We ran HSE06 on Tc on Al's site in wurtzite AlN [P63mc] (net spin 5 μB at charge -1 and 4 μB at charge -2) (remark: such barriers missed their lab check, and real ones can be far lower) and found that its height of the crossing point above the initial-state minimum in the configuration coordinate diagram, electron capture at q = -1 is 0.02 eV and its Marcus activation energy for electron capture by the defect in charge state -1 is 0.03 eV.
When a defect pair of a Ca dopant on an Al site and an Y dopant on an Al site in corundum (aluminum(III) oxide) (charge 0, spin 1/2, about C1 symmetry, nucleus: Ca with 6 O at 2.04 to 2.47 Å, part of the defect, 2.47 Å from the atom with the most spin) is calculated with HSE06 (remark: the isotropic part lacks core polarization), the ⁴³Ca principal hyperfine constant A1 (smallest in magnitude) is 2.73 MHz, the ⁴³Ca hyperfine tensor eigenvalue of intermediate absolute value is 4.70 MHz and the ⁴³Ca hyperfine tensor eigenvalue of largest absolute value is 4.83 MHz.
When AlI(ads) on (Al,Co)-terminated CoAl(110) with P preadsorbed at 5.5 nm⁻² (slab area 0.91 × 10⁻¹⁴ cm² per cell) is calculated with rev-vdW-DF2 (remark: the program warned about an electronic state), the net Bader charge of the adsorbate is 0.92 e, the ΔΦ_ads is 0.09 eV and the highest harmonic wavenumber of the adsorbate is 430 cm-1.
We ran PBEsol on the band of the Si-O stretch of OH bonded to Si (mixed with the motion of the slab's own bonds; one mode per cell) at the reacting site before the step O-H* + O-Hf(OMe)3* → (O)2Hf(OMe)2* + MeOH (earlier: Hf(OMe)4 monomer binds at O-H and loses OMe as MeOH) on amorphous SiO₂ with a surface OH density of 4.1 nm⁻² (computational cell 1.5 nm² in area) (remark: such values missed their lab check in r2SCAN+rVV10; one small patch, and a learned potential made the glass) and found that its band position (harmonic approximation) is 931 cm-1.
We ran harmonic transition-state theory on RPBE//rev-vdW-DF2 on NH(a) + O(a) → OH(a) + N(a) on Pt(111) and found that its log10 of the forward rate constant in s⁻¹ at 200 °C, per site at unit coverages is -1.5, its log10 of the forward rate constant in s⁻¹ at 300 °C, per site at unit coverages is 1.1, its log10 of the forward rate constant in s⁻¹ at 400 °C, per site at unit coverages is 2.9 and its log10 of the reverse reaction rate per site in s⁻¹ at unit coverages and 300 °C is 2.8.
We ran r2SCAN on a free-standing wire, 2.1 nm across and running along [100], of intermetallic PtAl [P2₁3] (wire stoichiometry Al₅₈Pt₅₈, 116 atoms in the 1D unit cell) and found that its average relaxation-induced bond strain with respect to the ideal as-cut geometry is -0.7 % and its maximum internuclear distance across the wire is 20.3 Å.
We ran r²SCAN+rVV10 on the reaction Si2H6(g) → SiH3* + SiH3* (dissociative adsorption; SiH3 goes to the In atom and SiH3 to the P atom) at two top atoms that face each other across a trough (bare In and bare P) on clean (110)-oriented InP surface (simulation box cross-sectional area: 1.47 nm2) and found that its final-state Si–In bond length (new bond) is 2.60 Å and its final-state Si–P bond length (new bond) is 2.24 Å.
When the dissociation of adsorbed Si₃H₈ into adsorbed SiH₃SiHSiH₃ and H on the Si-terminated C54-TiSi₂(111) surface precovered with 3.7 N(CH₃)₂/nm² (slab area 1.36 × 10⁻¹⁴ cm² per cell) is calculated with harmonic transition-state theory on optB88-vdW//rev-vdW-DF2 (remark: the same calculation in rev-vdW-DF2 missed its lab check on clean surfaces' barriers; an adsorbed state may be short-lived; it may split as it lands; the layer rearranges into a higher form than its reference, and a lower one may exist), the log10(k1/s⁻¹), forward step, T = 200 °C is 4.4, the log10(k1/s⁻¹), forward step, T = 300 °C is 5.5 and the log10(k1/s⁻¹), forward step, T = 400 °C is 6.3.
We ran HSE06 on a Pd dopant on a Ga site in zincblende gallium monophosphide (total magnetization (μB): 2 for q = +1, 3 for q = 0) (remark: the spin is unsure; such values missed their lab check) and found that its E_rel (q = +1, from the q = 0 geometry) is 0.10 eV, its Huang–Rhys factor on the q = +1 potential energy surface, starting from the q = 0 structure is 5.2, its accepting-mode phonon energy ħΩ for charge state +1, along the +1/0 configuration coordinate is 17 meV, its E_rel (q = 0, from the q = +1 geometry) is 0.12 eV, its Huang–Rhys factor on the q = 0 potential energy surface, starting from the q = +1 structure is 5.8 and its accepting-mode phonon energy ħΩ for charge state 0, along the +1/0 configuration coordinate is 19 meV.
When the transition state of the gas-phase protolysis Hf(N(CH3)2)4 + CH3OH → Hf(N(CH3)2)3(CH3O) + HN(CH3)2 (singlet-state reaction) is calculated with ωB97X-D3(BJ), the length of the Hf-N bond being cleaved is 2.21 Å, the MBO of the breaking Hf–N bond is 0.69, the length of the H-O bond being cleaved is 1.07 Å, the MBO of the breaking H–O bond is 0.67, the Hf···O separation in the nascent bond is 2.31 Å and the MBO of the forming Hf–O bond is 0.41.
When Al(C2H5)3 adsorbed on Al-terminated γ-TiAl(110) precovered with 3.7 N(CH3)2 per nm² (slab area 1.37 × 10⁻¹⁴ cm² per cell) is calculated with rev-vdW-DF2 (remark: it may split as it lands), the maximum Al–C bond distance in the adsorbate is 1.99 Å and the intramolecular C–C bond length of the adsorbed species is 1.54 Å.
When Cu on Al's site at the Al core of the 90° Shockley partial in AlAs [F-43m] (Burgers vector 1/6⟨112⟩, line along ⟨110⟩, glide plane (111), core structure: glide set, with the double-period reconstruction, one defect per 16.1 Å of line) is calculated with r2SCAN (remark: not checked against measurements), the bulk defect level (+1/0) above Ev is 0.06 eV, the bulk defect level (0/-1) above Ev is 0.41 eV and the bulk defect level (-1/-2) above Ev is 0.95 eV.
When an N atom (in C6H18N3Ta; bonded to 2 C and Ta; one of 3 alike) of the adsorbed product of the step O-H* + O-Ta(NMe2)4* → (O)2Ta(NMe2)3* + HNMe2 (earlier: Ta(NMe2)5 binds at O-H and loses NMe2 as HNMe2) on a-Ta₂O₅ (4.7 OH/nm²) (adsorbed at an areal density of 0.79/nm²) is calculated with r²SCAN on r²SCAN+rVV10 geometries (remark: one small patch, and a learned potential made the glass; the surface is metastable, as it has a lower form; the product may have lower forms), the Bader atomic charge q(N) in the electronic ground state is -1.26 e, the final-state Bader charge of N, including the core-hole charge is -1.17 e, the Bader electron gain ΔN of the adsorbate in response to core ionization (overestimates the transferred charge) is 0.16 and the spread of the N 1s initial-state shifts across like atoms (highest minus lowest) is 0.37 eV.
When one N2 molecule in SiOₓ glass (x = 1.5, simulated as Si₄₄O₆₆) (at one cell's bottleneck, in a ring of 7 Si and 7 O atoms, centred 2.27 Å from the nearest atom of the undisturbed glass, closest contact N to O 2.54 Å, at the transition state) is calculated with r²SCAN+rVV10 (remark: the glass is a bond-switching model; the top is approximate, as no saddle converged), the ω_harm of the guest (highest mode, fixed host) is 2480 cm-1, the harmonic vibrational frequency of the guest's 2nd highest mode with the glass atoms frozen is 300 cm-1, the 3rd highest harmonic vibrational wavenumber of the guest in the rigid glass is 280 cm-1, the harmonic vibrational frequency of the guest's 4th highest mode with the glass atoms frozen is 160 cm-1 and the harmonic vibrational frequency of the guest's 5th highest mode with the glass atoms frozen is 140 cm-1.
When an isolated W adatom on a pseudomorphic Mo monolayer on Ta(110) is calculated with RPBE (remark: not checked against measurements; the added element's arrangement is assumed), the lowest hopping diffusion barrier is 0.717 eV and the exchange diffusion barrier with a surface atom is 1.060 eV.
When an O atom (bonded to 1 In and 2 Ga at 1.87 to 2.06 Å) in amorphous indium gallium zinc oxide with an atomic ratio of In:Ga:Zn = 5:1:3 (quenched structure 6, no defects) is calculated with HSE06 on r²SCAN geometries (remark: such values missed their lab check; a learned potential made the glass), the ¹⁷O quadrupolar coupling constant C_Q is -4.40 MHz.
We ran LDA on anatase-type TiO₂ with Ti-site co-doping by 2 In and 1 Mo per 16 formula units (lowest-energy configuration found, relaxed to zero stress, space group P4̄m2, parent anatase axes with a ≤ b, single domain at 0 K and constant strain) (remark: the same calculation in r2SCAN+rVV10 missed its lab check; functionals disagree on whether it's polar) and found that its large-signal εr (E ∥ b, ±1 MV/cm) is 67.9, its ΔPb from 0 to 1 MV/cm (E ∥ b) is 5.93 μC/cm² and its dielectric energy density at an applied field of 1 MV/cm in the b direction is 2.36 J/cm³.
We ran binary-encounter-Bethe (BEB) theory on G0W0 levels//ωB97X-D3(BJ) on gaseous MoCp(CO)3 (name: tricarbonyl(cyclopentadienyl)molybdenum) (remark: not checked against measurements) and found that its Maxwell-averaged electron ionisation rate coefficient ⟨σv⟩ at Te = 2 eV is 1.3e-15 m³/s, its Maxwell-averaged electron ionisation rate coefficient ⟨σv⟩ at Te = 3 eV is 7.8e-15 m³/s, its Maxwell-averaged electron ionisation rate coefficient ⟨σv⟩ at Te = 5 eV is 4.1e-14 m³/s and its Maxwell-averaged electron ionisation rate coefficient ⟨σv⟩ at Te = 10 eV is 1.9e-13 m³/s.
We ran r²SCAN-D4/SMD//B3LYP-D4 on the aqueous cleavage of the Ga-N bond of Ga(OH)F(H2O)-NHGa(OH)2(H2O) (a cluster model of GaN) by HF (3 further explicit waters, etchant at 1 mol/L, a path on which the metal first binds the new group) (remark: this method missed its lab check; the metal has fewer neighbors than in many solids, so may react far more easily than its film; the metal may hold too few waters; ωB97M-V's barriers on metals are below measured ones; forms with a further bridge, which can be much lower, were left out) and found that its ΔG‡(25 °C, largest rise from reactants or any earlier minimum) is 66.1 kJ mol⁻¹ and its log10 of the per-bond transition state theory rate in s⁻¹ at 25 °C in 1 M etchant is 1.2.
We ran rev-vdW-DF2 on one Sr atom on free-standing monolayer 1H-NbS2 with one S vacancy in the upper face (where it lands from below) and found that its net atomic charge of Sr from Bader analysis is 1.52 e, its Hirshfeld spin population of Sr, N↑ − N↓ is 0.00 μB, its total magnetization is 0.0 μB, its nearest-neighbor Sr–S distance is 2.75 Å and its nearest-neighbor Sr–Nb distance is 3.75 Å.
We ran ωB97M-V/SMD//B3LYP-D4 on the second transition state in the aqueous cleavage of the Si-N bond of Si(NH2)(OH)2-NHSiH3 (a cluster model of silicon nitride) by HO2⁻ (keeping its O-O bond) (3 further explicit waters, etchant at 1 mol/L, associative path; at this point: H transfer) and found that its Wiberg bond order between the central Si and the leaving N is 0.48, its net atomic charge of the silicon centre from intrinsic atomic orbitals is 1.77 e and its IAO charge q(N) of the leaving atom is -1.07 e.
We ran HISS on an Ir dopant on a Zr site in monoclinic zirconium(IV) oxide [P2₁/c] (total magnetization (μB): 1 for q = -4, 0 for q = -5) (remark: it has rearranged away from the named sites; one charge is never the lowest (negative U)) and found that its generalized coordinate change ΔQ, charge states -4/-5 is 3.31 amu^½ Å and its ΔR_max between charge states -4 and -5 is 0.16 Å.
When an O atom (bonded to 1 Ga and 3 Zn; to 1 Ga and 2 Zn without the defect; 3.53 Å from the defect) at interstitial H (charge -1; as a hydroxyl; nearest metals Zn at 2.4 Å, In at 2.6 Å, Ga at 2.6 Å, Ga at 2.6 Å and Zn at 2.7 Å) in amorphous indium gallium zinc oxide with an atomic ratio of In:Ga:Zn = 1:3:6 is calculated with r2SCAN (remark: such values missed their lab check; a learned potential made the glass; metals trap two of the electrons, and in HSE06 such forms are almost never as stable as charge +1), the ¹⁷O quadrupolar coupling constant C_Q is 1.89 MHz and the electric field gradient asymmetry parameter is 0.89.
We ran HSE06 on H at an interstitial site in amorphous In-Hf-Zn oxide (In:Hf:Zn = 3:1:2 at. ratio) (average of 3 sites where the hydroxyl oxygen has 1 In and 2 Zn neighbors) (remark: a learned potential made the glass; not checked against measurements) and found that its lowest single-hop oxygen-to-oxygen proton migration barrier, charge +1 is 0.78 eV.
When a single Sn adatom at an A step (with a square microfacet) of Ag(111) is calculated with transition-state theory on RPBE with r²SCAN+rVV10's prefactor (remark: the same calculation in r2SCAN+rVV10 missed its lab check on barriers), the k_hop,down per path (T = 25 °C) is 69000 s⁻¹, the k_hop,down per path (T = 100 °C) is 2e+06 s⁻¹, the k_hop,down per path (T = 250 °C) is 9.1e+07 s⁻¹ and the k_hop,down per path (T = 400 °C) is 7.6e+08 s⁻¹.
We ran r²SCAN ΔSCF on an O atom (of a hydroxyl; neighbours Ga at 1.86 Å (which has 4 O), Zn at 2.07 Å (5 O); H at 0.969 Å; 0.97 Å from the defect) at interstitial H (charge -1; as a hydroxyl; nearest metals Ga at 2.3 Å, Zn at 2.5 Å, Zn at 3.0 Å, In at 3.2 Å and Zn at 3.4 Å) in amorphous indium gallium zinc oxide with an atomic ratio of In:Ga:Zn = 1:3:2 (remark: a learned potential made the glass; metals trap two of the electrons, and in HSE06 such forms are almost never as stable as charge +1; without the cell's charged background, about 0.2 eV higher per unit of positive charge) and found that its O 1s BE shift vs. mean O BE of the defect-free film is 1.88 eV.
We ran ωB97M-V/SMD//B3LYP-D4 on HF-induced splitting of ZrF₃-OZr(OH)₃ (ZrO₂ model cluster) at its Zr–O bond under aqueous conditions (3 additional explicit water molecules, 1 M etchant, pathway in which the metal first binds the incoming group) (remark: this method missed its lab check; includes the metal's uptake of water; the metal may hold too few waters; forms with a further bridge, which can be much lower, were left out) and found that its Eel(INT1, bond intact, new non-water group on the metal) − Eel(separated reactants) is -217.6 kJ mol⁻¹, its ΔE(TS2, 2 H transfers) relative to separated reactants is -145.7 kJ mol⁻¹, its electronic energy of the second reaction intermediate referenced to the free reactants (before bond cleavage, metal bearing a new non-water ligand) is -218.6 kJ mol⁻¹ and its electronic energy of TS3 (Zr-O bond cleavage) relative to the separated reactants is -160.3 kJ mol⁻¹.
When a single Mn adatom on 3%-biaxially-tensile-strained monolayer WS₂ is calculated with transition-state theory on r²SCAN+rVV10 (remark: this method missed its lab check on barriers; may depend on the cell and k-mesh; functionals disagree on its spin), the hopping rate per path in the easiest direction at 25 °C is 8.2e+07 s⁻¹, the hopping rate per path in the easiest direction at 100 °C is 6.8e+08 s⁻¹, the hopping rate per path in the easiest direction at 250 °C is 7.5e+09 s⁻¹ and the hopping rate per path in the easiest direction at 400 °C is 2.8e+10 s⁻¹.
We ran rev-vdW-DF2 on the reaction Ru(EtCp)2* → Ru(EtCp)* + (EtCp)* on Al-terminated RuAl(100) precovered with 1.2 (EtCp) per nm² (1.61 nm² cell) (remark: this method missed its lab check on clean surfaces' barriers; the barrier may be too high, as the path starts above the reactants' lowest state; the layer rearranges into a higher form than its reference, and a lower one may exist; the search may have missed a lower arrangement of the layer; the saddle is mainly another motion than the bond's breaking) and found that its activation energy from the adsorbed reactant is 2.56 eV and its transition-state energy referenced to the vapour-phase reactant is 1.70 eV.
We ran HISS on H_i near the SiO₂/Si₀.₇₅Ge₀.₂₅(001) interface, Si₀.₇₅Ge₀.₂₅ coherently strained to Si (0.9 Å from interface 2 in a-SiO₂, bonded to 1 O for q = +1 and to 1 Si for q = -1) (remark: one site in one model; its rebonding leaves an atom further out short of a bond; a lower state of another sort isn't counted; the same calculation in HSE06 missed its lab check) and found that its 0/-1 CTL relative to the Si₀.₇₅Ge₀.₂₅ VBM is 0.91 eV.
When a free-standing (111) film of 6 cation layers cut from polar orthorhombic (Pca21) Hf0.5Zr0.5O2 (polar axis c, Hf and Zr in alternate planes, with 1 × (OH⁻ added on the positive face and H⁺ added on the negative face), doped with 2 N for O and 1 O vacancy per 45 Å² cell, dopants in the middle layers) is calculated with r²SCAN+rVV10 (remark: not checked against measurements), the reaction energy for N doping by NH₃ with H₂O given off is 3.211 eV per N.
We ran PBEsol on r²SCAN geometries on Re on Hf's site in amorphous Hf41Si11N48 (mean over sites) (remark: not checked against measurements; a learned potential made the glass) and found that its E_sub (vs. bulk Re and bulk Hf) is 3.85 eV.